Al(CH2CHCH2)(CH3)2 on Al-terminated Ni2Al3(10-11) by detailed balance with unit sticking on RPBE//rev-vdW-DF2 (remark: the same calculation in rev-vdW-DF2 missed its lab check on binding energies) → log10 of the desorption rate constant in s⁻¹ (200 °C) 7.4, log10 of the desorption rate constant in s⁻¹ (300 °C) 9.4, log10 of the desorption rate constant in s⁻¹ (400 °C) 10.8
reaction Co(Me-amd)2(g) + 5/7 Si2H6(g) → Co(s) + 10/7 [CH3][N]1[SiH]2[N]([CH3])[C]12[CH3](g) + 8/7 CH2NH(g) + 8/7 CH4(g), Me-amd: N,N'-dimethylacetamidinate by ωB97M-V with measured sublimation enthalpies (remark: this method missed its lab check) → reaction enthalpy at 298 K -0.26 eV
trimolybdenum silicide (space group Pm-3n, No. 223), titanium diffusion by exchange with a vacancy, substitutional on the Mo site, paired with V_Mo by optB86b-vdW on r2SCAN geometries (remark: not checked against measurements; activation energies built on it missed their lab check) → migration barrier (in all three dimensions) 3.02 eV, top of the highest hop in which the guest moves (above the lowest guest-vacancy pair) 2.89 eV
MgZn3Se4 (space group P-43m, No. 215), interstitial boron, alloy with an ordered atomic arrangement by DD-RSH-CAM → distance from the B atom to its nearest neighbour, Se (charge +3) 1.97 Å, distance from the B atom to its nearest neighbour, Zn (charge +1) 1.98 Å, distance from the B atom to its nearest neighbour, Se (charge 0) 1.87 Å, distance from the B atom to its nearest neighbour, Se (charge -1) 1.94 Å